Computed values

Cl2 adsorbed on Ru(0001) precovered with 1 ML H in fcc hollows, molecularly adsorbed at 0.99 per nm² by r2SCAN+rVV10 (remark: at best metastable, as a reacted form is lower in r2SCAN+rVV10) => minimum nonbonded Cl(ads)···Ru(surf) distance 3.33 Å, maximum change in Cl–Cl bond length upon adsorption 0.057 Å